We ran DFT (PBEsol) on Sc2InSe4Cl [#12] and found that its formation enthalpy is -1.29 eV atom⁻¹.
When TiGe3 [#63] is calculated with rVV10, the formation enthalpy is -0.13 eV atom⁻¹.
When HfNi6Ge6 [#191] is calculated with MACE-MPA-0 (machine-learned potential), the formation enthalpy is -0.34 eV atom⁻¹.
When Na2NbVS4 [P-6m2] is calculated with DFT-LDA, the formation enthalpy is -1.43 eV atom⁻¹.
When ScIn3Se4Te2 [#8] is calculated with r²SCAN+D3(BJ) (remark: doubtful: it includes the strain energy of another functional's geometry), the formation enthalpy is -0.85 eV atom⁻¹.
When NiAg2CuIn2 [#156] is calculated with HSE06 hybrid DFT (remark: doubtful: it includes the strain energy of another functional's geometry), the formation enthalpy is -0.02 eV atom⁻¹.
We ran HSE06 hybrid DFT on Ti2Pd3Au4 [#12] and found that its formation enthalpy is -0.51 eV atom⁻¹.
We ran SCAN on KInS2 [#5] (remark: doubtful: it includes the strain energy of another functional's geometry) and found that its formation enthalpy is -1.05 eV atom⁻¹.